Computed values

CoAs2O6 (#162) by SevenNet-l3i5 (machine-learned potential) => compression modulus 142 GPa
tantala (#12) by PBEsol => electron effective mass 0.72 m0
Au5SnAs2 (#71) by MACE-MPA-0 (machine-learned potential) (remark: doubtful: it relaxed to a cell whose proportions differ from the given one's by over 8%) => cell volume per atom 21 Å^3/atom
ScTaZr6 (P-6m2) by BEEF-vdW => density of electronic states g(E) within roughly 0.2 eV on either side of the Fermi level 1.038 states/eV per atom
HfVS2Se2 (#164) by r2SCAN+rVV10 => compression modulus 37 GPa
SrMnIn3 (#221) by r2SCAN => θ_D from elastic constants 219.2 K
Ru3Ga (#225) by PET-OMat-S (machine-learned potential) => lowest ω_opt(Γ) (< 0 if imaginary) 165.2 cm⁻¹
Pb3Zn3S2Se4 (Cm), on the lattice of Cd3Zn3S2Se4 by HSE06 => mean distance to the closest neighbouring atom 2.506 Å, Pb-site bond length averaged over the 4 nearest neighbours 2.886 Å
In5Ga3Se7S (#156), +1.6% biaxial strain in the (0001) plane by r2SCAN+D3(BJ) => cell volume per atom 28 Å^3/atom
Na2La2SbCl5 (#139) by rev-vdW-DF2 => formation energy -1.8 eV/atom
Pb2Be2S3Se (#160) by MACE-MPA-0+D3(BJ) (machine-learned potential) (remark: doubtful: it relaxed to a cell whose proportions differ from the given one's by over 8%) => compression modulus 34 GPa
BaSrZrTiO6 (F-43m), +3% uniaxial strain along [001] by r2SCAN => density ρ 5.594 g/cc, mean distance to the closest neighbouring atom 2.167 Å, shortest Sr–X distance (X in the first shell) 2.856 Å, longest Sr bond length in the first coordination shell 2.909 Å, average lateral strain -0.645 %
PuRhIn (#189) by mBEEF (remark: not the ground state) => net magnetic moment μ 1.8 μB/atom
Cs2TlPO4 (#44) by MGGAC (remark: doubtful) => hole effective mass (harmonic mean over directions) 3.078 m0
niccolite (nickel arsenide) by LDA (remark: without LO-TO splitting) => maximum zone-center phonon frequency (no LO-TO splitting) 297 cm⁻¹
Zn2Sn2As3P (#5) by r2SCAN => cell volume per atom 25 Å^3/atom